Crystal	Symmetry	Method	Remark	ΔHf [eV per atom]
orthorhombic Br2 Cr1 Ga1 S2	Pmm2	LDA	doubtful: it includes the strain energy of another functional's geometry	-0.92
orthorhombic Al4 N5 Y1	Immm	LDA	doubtful: it includes the strain energy of another functional's geometry	-1.45
tetragonal ordered W0.75Mo0.25O3	P4mm	PBE+rVV10L	doubtful: it includes the strain energy of another functional's geometry	-2.09
monoclinic Nb1 Se6 Ta1 W1	Cm	optB88-vdW	doubtful: it includes the strain energy of another functional's geometry	-0.74